First-principles data

orthorhombic CaCuAl (#57) was studied in r2SCAN, where its ρλ along the worst axis equals 28.6 ×10⁻¹⁶ Ω m².
Within r2SCAN, Th2CoAu (P21/m) is found to have a CIELAB lightness of 82, a CIELAB a* of 0.00, a color parameter b* of 1 and a CIELAB chroma C* of 1.
orthorhombic MgNiSn2 (#65) was studied in r2SCAN, where its real part of the dielectric function at 633 nm equals 1.2 and its imaginary part of the dielectric function at 633 nm equals 24.
Within HSE06, triclinic AlSO2Cl3 (#2) is found to have a calculated smallest direct band-gap energy Eg,dir of 5.44 eV and a calculated fundamental gap including spin–orbit effects of 5.39 eV.
trigonal FrGa(SO4)2 (#147) was studied in HSE06, where its calculated band gap equals 6.85 eV.
brookite titania was studied in r²SCAN shifted to the HSE06 gap, where its direct absorption edge (α = 1 μm⁻¹) equals 4.09 eV, its calculated onset energy in excess of the band gap Eg equals 0.23 eV, its direct absorption edge (α = 10 μm⁻¹) equals 4.48 eV, its linear absorption coefficient (direct transitions, 589 nm) equals 0.00 per μm and its maximum theoretical PV efficiency for a 0.5-micrometer-thick absorber (direct absorption only) equals 0.0 %.
monoclinic Sb2Te2O7 (#12) was studied in r²SCAN+rVV10, where its linear pressure coefficient of Eg equals -20.7 meV/GPa, its calculated bandgap volume deformation potential αV equals 0.67 eV, its calculated slope of the minimum direct gap vs. ln(V/V0) equals 0.82 eV and its bulk modulus B equals 32.5 GPa.
rhombohedral Ca3Cu2Zn7 (#166) was studied in r2SCAN, where its bare conduction-electron plasma energy Ep equals 5.04 eV, its smallest eigenvalue of the unscreened plasma frequency tensor equals 4.83 eV, its lowest plasmon energy ħω_pl equals 11.81 eV, its Q_LSP (−ε′/ε″) at 633 nm equals 2.0, its solar-weighted absorptance of an optically thick sample equals 22 % and its visible light transmittance of a 10 nm film equals 38 %.